- brucite MgH₂O₂ (P-3m1, no. 164), nanosheet, 3 ML: PBE+D3(BJ) E_vac − E_VBM 4.5 eV